Simulation summary

HSE gives a (11-20) slab of SrAlSiH (space group P3m1) (4.2 Å film) a calculated Eg (direct) of 1.567 eV.
r²SCAN predicts that a (010) slab of ScWN3 (space group P21/m) (6.9 Å film) has a calculated Eg (direct) of 1.643 eV.
GGA-PBEsol predicts that a (100) slab of Ga2AlAs3 (space group C2) (12.0 Å film) has a calculated Eg (direct) of 0.916 eV.
HSE predicts that a (001) slab of FeSeS (space group P213) (8.3 Å film) has a calculated Eg (direct) of 2.463 eV.
LDA predicts that KAs2 (space group C2/m) has a calculated Eg (direct) of 0.419 eV.
HSEsol gives the (100) surface of BeCd3S4 (space group I-42m) (14.0 Å film) a calculated Eg (direct) of 1.603 eV.
HISS gives YHOS (space group P21/m) a calculated Eg (direct) of 4.759 eV.
HSE12 predicts that the (010) surface of Fr2Na3Br5 (space group C2/m) (9.3 Å film) has a calculated Eg (direct) of 5.130 eV.
HSE12+SOC predicts that a (100) slab of NbAsO5 (space group P4/n) (6.6 Å film) has a calculated Eg (direct) of 5.099 eV.
HSE gives a nanosheet of BiSb2GaSe6 (space group Cm) (3 layers) a calculated Eg (direct) of 1.118 eV.
HSE predicts that VMn2As (space group Fm-3m) (remark: doubtful) has a calculated Eg (direct) of 0.633 eV.
GGA-PBEsol predicts that a (001) surface slab of ordered Mg0.2Cd0.8O (about 9 Å thick) has a calculated Eg (direct) of 0.554 eV.
WC predicts that a (100) slab of wurtzite-derived BeSiN2 (10.0 Å film) has a calculated Eg (direct) of 2.508 eV.
evGW0@r2SCAN predicts that a nanosheet of CoI3 (space group R-3) (1 layer) has a calculated Eg (direct) of 3.077 eV.
PBEsol+D3(BJ) predicts that AgBS2 (space group C2/c) has a calculated Eg (direct) of 1.874 eV.
HSE predicts that a (010) slab of Cs2BaI4 (space group C2/m) (5.1 Å film) has a calculated Eg (direct) of 4.951 eV.